Simulation summary

Q: What does HSE06 give for calcite-type GaBO₃ (space group R3̄c, No. 167)?
A: The HSE06 conduction-band complexity factor is 1.2, the smallest principal electron effective mass (HSE06) is 0.45 m_e, the HSE06 electron effective mass along the heaviest direction is 1.59 m_e, the smallest HSE06 direct gap between the first and second conduction bands near the band edge is 2.14 eV, the assured N_v*K* for electrons (HSE06) is 1.2 and the assured conduction-band density of states effective mass at the HSE06 level is 0.67 m_e.

Q: What does HSE06 give for In₂AlP₃ (space group I4̄m2, No. 119)?
A: The HSE06 conduction-band complexity factor is 1, the smallest principal electron effective mass (HSE06) is 0.16 m_e, the HSE06 electron effective mass along the heaviest direction is 0.26 m_e, the smallest HSE06 direct gap between the first and second conduction bands near the band edge is 0.35 eV, the assured N_v*K* for electrons (HSE06) is 0.9 and the assured conduction-band density of states effective mass at the HSE06 level is 0.15 m_e.

Task: estimate the HSE06 result for Pb₂TeSe (space group R3̄m, No. 166).
Answer: HSE06 conduction-band complexity factor 3.6, smallest principal electron effective mass (HSE06) 0.06 m_e, HSE06 electron effective mass along the heaviest direction 0.07 m_e, smallest HSE06 direct gap between the first and second conduction bands near the band edge 1.4 eV, assured N_v*K* for electrons (HSE06) 1.1 and assured conduction-band density of states effective mass at the HSE06 level 0.06 m_e

Q: What does HSE06 give for spinel ZnIn₂O₄?
A: The HSE06 conduction-band complexity factor is 1, the smallest principal electron effective mass (HSE06) is 0.24 m_e, the HSE06 electron effective mass along the heaviest direction is 0.24 m_e, the assured N_v*K* for electrons (HSE06) is 1, the assured conduction-band density of states effective mass at the HSE06 level is 0.24 m_e and the smallest vertical energy difference, up to 5 eV, between the electron band and the next band near the conduction band edge in HSE06 is 3.63 eV.

Q: What does HSE06 give for rocksalt PbTe (space group Fm3̄m, No. 225)?
A: The HSE06 conduction-band complexity factor is 5.3, the smallest principal electron effective mass (HSE06) is 0.05 m_e, the HSE06 electron effective mass along the heaviest direction is 0.05 m_e, the smallest HSE06 direct gap between the first and second conduction bands near the band edge is 1.33 eV, the assured N_v*K* for electrons (HSE06) is 5.3 and the assured conduction-band density of states effective mass at the HSE06 level is 0.14 m_e.

Task: estimate the HSE06 result for SrGa2As2O7 (space group R32).
Answer: HSE06 conduction-band complexity factor 4.9, smallest principal electron effective mass (HSE06) 1.12 m_e, smallest HSE06 direct gap between the first and second conduction bands near the band edge 0.81 eV, assured N_v*K* for electrons (HSE06) 4.9, assured conduction-band density of states effective mass at the HSE06 level 4.81 m_e and smallest vertical energy difference, up to 5 eV, between the electron band and the next band near the conduction band edge in HSE06 0.81 eV

Task: estimate the HSE06 result for Zn4SeS3 (space group R3m).
Answer: HSE06 conduction-band complexity factor 1, smallest principal electron effective mass (HSE06) 0.19 m_e, HSE06 electron effective mass along the heaviest direction 0.19 m_e, smallest HSE06 direct gap between the first and second conduction bands near the band edge 1.07 eV, assured N_v*K* for electrons (HSE06) 1 and assured conduction-band density of states effective mass at the HSE06 level 0.19 m_e

Q: What does HSE06 give for Mg3Ga2Se6 (space group R3)?
A: The HSE06 conduction-band complexity factor is 0.9, the smallest principal electron effective mass (HSE06) is 0.27 m_e, the HSE06 electron effective mass along the heaviest direction is 0.27 m_e, the smallest HSE06 direct gap between the first and second conduction bands near the band edge is 1.47 eV, the assured N_v*K* for electrons (HSE06) is 0.9 and the assured conduction-band density of states effective mass at the HSE06 level is 0.26 m_e.

Q: What does HSE06 give for BaTe₃ (space group P4̄2₁m, No. 113)?
A: The HSE06 conduction-band complexity factor is 1.8, the smallest principal electron effective mass (HSE06) is 0.54 m_e, the HSE06 electron effective mass along the heaviest direction is 1.04 m_e, the smallest HSE06 direct gap between the first and second conduction bands near the band edge is 0.24 eV, the assured N_v*K* for electrons (HSE06) is 1.8 and the assured conduction-band density of states effective mass at the HSE06 level is 0.95 m_e.

Q: What does HSE06 give for GeSi₇ (space group R3m, No. 160)?
A: The HSE06 conduction-band complexity factor is 7.8, the smallest principal electron effective mass (HSE06) is 0.28 m_e, the HSE06 electron effective mass along the heaviest direction is 0.29 m_e, the smallest HSE06 direct gap between the first and second conduction bands near the band edge is 0.13 eV, the assured N_v*K* for electrons (HSE06) is 7.8 and the assured conduction-band density of states effective mass at the HSE06 level is 1.10 m_e.

Q: What does HSE06 give for AlN?
A: The HSE06 conduction-band complexity factor is 1, the smallest principal electron effective mass (HSE06) is 0.30 m_e, the HSE06 electron effective mass along the heaviest direction is 0.32 m_e, the smallest HSE06 direct gap between the first and second conduction bands near the band edge is 2.51 eV, the assured N_v*K* for electrons (HSE06) is 1 and the assured conduction-band density of states effective mass at the HSE06 level is 0.31 m_e.

Q: What does HSE06 give for MgB₂O₄ (space group C2/c, No. 15)?
A: The HSE06 conduction-band complexity factor is 1, the smallest principal electron effective mass (HSE06) is 0.45 m_e, the HSE06 electron effective mass along the heaviest direction is 0.92 m_e, the smallest HSE06 direct gap between the first and second conduction bands near the band edge is 0.91 eV, the assured N_v*K* for electrons (HSE06) is 1 and the assured conduction-band density of states effective mass at the HSE06 level is 0.59 m_e.

Task: estimate the HSE06 result for MgZn4Se5 (space group I-4).
Answer: HSE06 conduction-band complexity factor 1, smallest principal electron effective mass (HSE06) 0.16 m_e, HSE06 electron effective mass along the heaviest direction 0.16 m_e, smallest HSE06 direct gap between the first and second conduction bands near the band edge 2.89 eV, assured N_v*K* for electrons (HSE06) 1 and assured conduction-band density of states effective mass at the HSE06 level 0.15 m_e

Task: estimate the HSE06 result for CuPt-ordered Ga2AsP (space group R3m).
Answer: HSE06 conduction-band complexity factor 1.5, smallest principal electron effective mass (HSE06) 0.20 m_e, HSE06 electron effective mass along the heaviest direction 0.36 m_e, smallest HSE06 direct gap between the first and second conduction bands near the band edge 0.05 eV, assured N_v*K* for electrons (HSE06) 1 and assured conduction-band density of states effective mass at the HSE06 level 0.17 m_e

Task: estimate the HSE06 result for BaB₂S₄ (space group Cc, No. 9).
Answer: HSE06 conduction-band complexity factor 2.1, smallest principal electron effective mass (HSE06) 0.82 m_e, HSE06 electron effective mass along the heaviest direction 2.87 m_e, smallest HSE06 direct gap between the first and second conduction bands near the band edge 0.56 eV, assured N_v*K* for electrons (HSE06) 2.1 and assured conduction-band density of states effective mass at the HSE06 level 2.18 m_e

Q: What does HSE06 give for Ga₂GeSe (space group I4̄2d, No. 122)?
A: The HSE06 conduction-band complexity factor is 0.9, the smallest principal electron effective mass (HSE06) is 0.07 m_e, the HSE06 electron effective mass along the heaviest direction is 0.07 m_e, the smallest HSE06 direct gap between the first and second conduction bands near the band edge is 0.72 eV, the assured N_v*K* for electrons (HSE06) is 0.9 and the assured conduction-band density of states effective mass at the HSE06 level is 0.07 m_e.